First-principles data

Within r2SCAN, an O atom (bonded to 3 Ga; 3.84 Å from the defect) at interstitial H (charge +1; as a hydroxyl; nearest metals Ga at 2.3 Å, Ga at 2.4 Å, In at 2.6 Å, Ga at 3.0 Å and Ga at 3.0 Å) in a-InGaZnO4 (cooling rate 3 K/ps) (remark: such values missed their lab check; a learned potential made the glass) is found to have an oxygen-17 quadrupolar coupling C_Q of 4.71 MHz and an EFG tensor asymmetry of 0.34.

Within HSE06 on r2SCAN geometries, an O atom (bonded to 1 In and 3 Zn; 2.93 Å from the defect) at an O vacancy (charge +2; the missing O was bonded to 1 In and 3 Zn; nearest metals In at 2.3 Å, Zn at 2.4 Å, Zn at 2.5 Å, Zn at 2.7 Å and Zn at 3.3 Å) in amorphous oxide of In and Zn in the atomic ratio 1:2 (remark: such values missed their lab check; a learned potential made the glass) is found to have an oxygen-17 quadrupolar coupling C_Q of -2.21 MHz.